At the r²SCAN+U+V level, NiCoF6 (space group R-3) (element: Co) shows a mean U by linear response in r2SCAN of 7.39 eV and a mean V to the ligands by linear response in r2SCAN of 0.98 eV.
At the r²SCAN level, Sc2Zr7In (space group P2_1/m) shows a magnetic moment of 0.1 μB/atom.
At the r²SCAN level, AgMo3Te3 (space group P6_3/m) shows a volume of 26 Å³/atom.
At the a study of an altermagnet's splitting in HSE06 (with r²SCAN's k-mesh correction) level, Li2MnS2 (space group I2_12_12_1) (remark: from a coarse k-mesh) shows a mean altermagnetic splitting in HSE06 of 0.057 eV.
At the DD-RSH-CAM with spin-orbit coupling level, TlCaI3 (space group Pm-3m) shows a calculated excess of the least direct gap over the band gap by DD-RSH-CAM of 0.40 eV.
According to r²SCAN+U+rVV10 with independent particles and r²SCAN+U+rVV10's gap, where absorption reaches 1 per μm, SrCrO2 (space group P4/mmm) (gap: own, wavelength: 589, thickness: 500) (remark: by direct transitions alone, 0.58 eV above the indirect gap) has a photon energy at which absorption reaches 1 per μm of 1.57 eV.
According to HSE06, Be3H4ClF (space group P1) has a calculated least direct gap of 7.25 eV and a density of 1.31 g/cm³.
According to r²SCAN, Ta2W3N4 (space group P6_3/mmc) has a magnetic moment of 0.0 μB/atom.
At the r²SCAN level, MgIr2Se4 (space group Fd-3m) shows a formation energy of -0.6 eV/atom.
According to PBE, Li4BeO3 (space group P-1) has a density of 2.15 g/cm³, an energy above competing phases of 36 meV/atom and a cohesive energy of 4.47 eV/atom.
According to r²SCAN, L12 TiPt3 (space group Pm-3m) has a density of 17.44 g/cm³, an energy above competing phases of -80 meV/atom, a cohesive energy of 6.35 eV/atom and a states at Fermi level of 0.25 per eV per atom.
According to r²SCAN, orthorhombic tungsten hemicarbide has a volume of 12 Å³/atom.